With r²SCAN+rVV10, we obtain for a self-trapped hole (STH) in Ba3TiS5 [I4/mcm, no. 140] (remark: no self-trapped carrier was found) an E_trap of 0.00 eV. Calculations on a self-trapped hole (STH) in C7H10N2 [P21/c, no. 14] with r²SCAN+rVV10 yield an E_trap of 0.33 eV, a trap level above the valence band edge of 0.83 eV, a lattice deformation energy of 0.50 eV and an activation energy for hopping of 0.18 eV. Calculations on a small electron polaron in Ag4HgGe2S7 [Cc, no. 9] with r2SCAN (remark: no self-trapped carrier was found) yield an E_trap of 0.00 eV. Calculations on a small electron polaron in BaGe2P2 [P42mc, no. 105] with r2SCAN (remark: no self-trapped carrier was found) yield an E_trap of 0.00 eV.